Calculated properties

r2SCAN predicts that a defect pair of a N interstitial defect and a H interstitial defect in baddeleyite-type HfO₂ (net magnetization 1 μB (q = -1), 0 μB (q = -2), metastable geometry for q = -2) (remark: one charge is never the lowest (negative U); the same atoms are lower as another defect) has a mass-weighted structural difference ΔQ = (Σ mi ΔR_i²)^½ between charge states -1 and -2 of 3.89 amu^½ Å and a maximum atomic displacement between charge states -1 and -2 of 0.29 Å.
HISS predicts that a Pd-on-Ga substitution in Ga1 N1 (net spin moment: 2 μB for charge +1, 3 μB for charge 0) has a mass-weighted structural difference ΔQ = (Σ mi ΔR_i²)^½ between charge states +1 and 0 of 1.30 amu^½ Å and a maximum atomic displacement between charge states +1 and 0 of 0.16 Å.